Computed values

H2 K1 Mn1 O5 P1 in Pmn2_1, #31; HSE06 (remark: not the ground state); largest on-site spin moment 4.611 μB
VCoGe in Pnma, (100) surface, 11.9 Å film; BEEF-vdW; workfunction 4.19 eV